Calculated properties

SiC (P63mc), Sn_Si at the C core of the vacancy-type Frank partial, 4H polytype, b = 1/4[0001], ξ along ⟨11-20⟩, faulted (0001) plane, lowest-energy core among those searched, 12.3 Å line length per defect by HSE06 on r2SCAN geometries (remark: the same calculation in r2SCAN missed its lab check in Si) → binding energy to the dislocation (positive if they attract, charge 0) 1.41 eV